DFT results

bare Mo(110) versus amorphous SiO2 with 4.1 OH per nm², initial uptake of Mo(CO)6 after the inhibitor pivalic acid (100 Pa; a full layer wherever it stays), precursor at 10 Pa; transition-state theory on optB88-vdW//r²SCAN+rVV10 (no better than guessing on published processes) (remark: r2SCAN+rVV10 missed its lab check on sticking probabilities; first steps on ideal surfaces, not a film's selectivity; one patch of a glass that a learned potential made; the slab has a lower form; this approach missed its lab check on selectivity; uptake on Mo(110) is rough); decadic logarithm of the uptake rate ratio r(Mo(110))/r(SiO2) at 250 °C: -11.2